{"formula": "Na14Hg", "sg": "No. 136", "xc": "r²SCAN", "formation energy [eV/atom]": -0.02}
{"formula": "Hf4TlGaPbN2", "sg": "No. 156", "case": "(0001) facet", "xc": "r²SCAN", "remark": "on the Hf side of (0001), next to Hf", "energy of H2's fragments side by side in r2SCAN [eV]": -2.31}
{"formula": "hcp Fe", "case": "(11-20) facet", "xc": "r²SCAN", "remark": "perhaps lowered by a distortion", "surface energy [J/m2]": 1.61, "expt.": "Fe (Im-3m): mean surface energy 2.1 J/m² (generally measured just below the melting point)"}
{"formula": "CuTe", "sg": "P-3m1", "xc": "r2SCAN+D4", "formation energy [eV/atom]": -0.05, "expt.": "CuTe (Pmmn): formation enthalpy -6 kcal/mol (298 K)"}
{"formula": "Ag5AlTe4", "sg": "No. 1", "xc": "r2SCAN+rVV10", "volume [Å³/atom]": 26.3}
{"formula": "Ba5FeMo4O20", "sg": "No. 88", "xc": "r2SCAN+U", "remark": "the magnetic order is undecided", "net magnetic moment [μB/atom]": 0.00}
{"formula": "Ge(SeO3)(TeO3)", "sg": "P213", "case": "(100) surface", "xc": "r2SCAN+rVV10", "surface energy [J/m2]": 0.84}
{"formula": "ordered In0.25Al0.75Sb", "sg": "No. 25", "xc": "r2SCAN+rVV10", "net magnetic moment [μB/atom]": 0.00}
{"formula": "TlCuMg17Cd5S24", "sg": "No. 1", "case": "(001) facet", "xc": "r²SCAN", "surface energy [J/m2]": 0.59}
{"formula": "Mn3FeNiBi2", "sg": "No. 46", "xc": "r²SCAN", "formation energy [eV/atom]": 0.00}
{"formula": "Ag2CrS2F", "sg": "No. 164", "xc": "r²SCAN", "bulk modulus [GPa]": 85}
{"formula": "Li12Fe16SiO32", "sg": "No. 215", "xc": "r2SCAN+U", "shear modulus [GPa]": 73, "Young's modulus [GPa]": 184}
{"formula": "Li3InSiSe5", "sg": "No. 33", "xc": "r2SCAN+rVV10", "density [g/cm³]": 3.88, "energy above competing phases [meV/atom]": 2, "cohesive energy [eV/atom]": 3.60}
{"formula": "HgGeF6", "sg": "No. 148", "xc": "r2SCAN+rVV10", "volume [Å³/atom]": 12.9}
{"formula": "NaZnN", "sg": "No. 139", "xc": "r2SCAN+rVV10", "density [g/cm³]": 3.38, "energy above competing phases [meV/atom]": 22, "cohesive energy [eV/atom]": 2.67}
{"formula": "CaSc2Se4", "sg": "No. 10", "xc": "r2SCAN+rVV10", "net magnetic moment [μB/atom]": 0.00}
{"formula": "ordered Ta1.5Nb0.5Si", "sg": "No. 65", "case": "(001) facet", "xc": "r²SCAN", "surface energy [J/m2]": 2.90}
{"formula": "AgMg2GaSe4", "sg": "Pmn21", "xc": "r2SCAN+rVV10", "bulk modulus [GPa]": 55}
{"formula": "TaRe4N3", "sg": "P-6m2", "xc": "r²SCAN", "volume [Å³/atom]": 11.3}
{"formula": "RhPdBi6", "sg": "Pmmn", "xc": "r²SCAN", "shear modulus [GPa]": 30, "Young's modulus [GPa]": 79}
{"formula": "orthorhombic Y2Mo3O12", "sg": "No. 60", "xc": "r²SCAN", "net magnetic moment [μB/atom]": 0.00}
{"formula": "B2S3", "sg": "No. 8", "xc": "vdW-DF3-opt2", "formation energy [eV/atom]": -0.35, "expt.": "B2S3 (phase not stated): formation enthalpy -57.5 kcal/mol (298 K)"}
{"formula": "Ti4V2Ga2Ge4C3", "sg": "No. 36", "xc": "r²SCAN", "formation energy [eV/atom]": -0.59}
{"formula": "Zr8Os13Si3", "sg": "No. 164", "xc": "r²SCAN", "remark": "the magnetic order is undecided", "largest atomic moment [μB]": 0.39, "magnetisation [T]": 0.10, "size of the spin polarisation at Fermi level [%]": 2, "lead of parallel spins over the best other order [meV per magnetic atom]": 0.0}
{"formula": "Ti2Cr7FeAs6S2", "sg": "P-1", "xc": "GGA-PBEsol", "formation energy [eV/atom]": -0.44}
{"formula": "Ta4PtC4", "sg": "No. 87", "xc": "GGA-PBEsol", "formation energy [eV/atom]": -0.42}
{"formula": "SnNb3O6", "sg": "No. 193", "xc": "r²SCAN", "volume [Å³/atom]": 14.0}
{"formula": "CaFe2Sb2(PO4)6", "sg": "No. 148", "xc": "r2SCAN+U", "density [g/cm³]": 3.61, "energy above competing phases [meV/atom]": -18}
{"formula": "CaGa2Te4", "sg": "No. 82", "case": "(100) facet", "xc": "r²SCAN", "surface energy [J/m2]": 0.32}
{"formula": "RaPdSi", "sg": "No. 62", "xc": "r²SCAN", "net magnetic moment [μB/atom]": 0.00}
{"formula": "K2InCr2HfSe8", "sg": "No. 12", "case": "(001) facet, slab: large", "xc": "r²SCAN", "adsorption energy of H by r2SCAN [eV]": 0.04, "adsorption energy of OH by r2SCAN [eV]": 0.72, "adsorption energy of H less that of OH by r2SCAN [eV]": -0.68}
{"formula": "L21 Co2TaGa", "xc": "r²SCAN", "spin polarisation of the current, negative for the minority spin [%]": 100, "lowest plasma frequency of any direction [eV]": 3.27, "highest plasma frequency of any direction [eV]": 3.27, "resistivity times mean free path [10⁻¹⁶ Ω m²]": 25.1, "resistivity times mean free path, along the best axis [10⁻¹⁶ Ω m²]": 25.1, "resistivity times mean free path, along the worst axis [10⁻¹⁶ Ω m²]": 25.1}